Calculated properties

ZnHf₂O₅ (space group Cmcm, No. 63) by r2SCAN meta-GGA => mean atomic volume 13 A^3/atom
Fe₃B₂ (space group P4/mbm, No. 127) by DFT (PBEsol) => mean atomic volume 8 A^3/atom
MgCd₃SSe₃ (space group Cm, No. 8) by DFT (PBEsol) => mean atomic volume 27 A^3/atom
GeSSe (space group P2₁/c, No. 14) by HSE06+D3 => mean atomic volume 27 A^3/atom